Computed values

When interstitial ruthenium in Ru2Si (Pnma, #62) is calculated with PBEsol + transition-state theory with r2SCAN vibrations (remark: the same calculation in r2SCAN missed its lab check on diffusion in compounds; its lowest form is Ru on Si's site plus Si interstitial; a lower path may exist), the log10 of the defect's own diffusion coefficient in cm²/s at 300 °C (along a) is -13.7.

When the CrH + H⁺ + 2e⁻ channel in the electron ionization of gas-phase CrH2 is calculated with ωB97M-V//ωB97X-D3(BJ) (remark: not checked against measurements), the thermochemical threshold energy at 0 K is 15.59 eV.

When Ta at the Σ3 (112)[1-10] symmetric tilt grain boundary in bcc Mo (one solute atom per 0.73 nm²) is calculated with r2SCAN meta-GGA (remark: not checked against measurements), the free-surface segregation energy from a substitutional site in bulk Mo (negative if bound) (solute left where the cleavage finds it) is 0.24 eV.

When an O atom (neighbours Zn at 1.94 Å (which has 4 O), Zn at 2.02 Å (4 O), Zn at 2.05 Å (4 O), In at 2.14 Å (6 O)) in amorphous 1:1:2 indium-gallium-zinc oxide (pristine structure from quench run 4) is calculated with r2SCAN ΔSCF (remark: not checked against measurements; a learned potential made the glass), the core-level O 1s binding-energy shift (relative to its element's mean in the defect-free film) is -0.32 eV.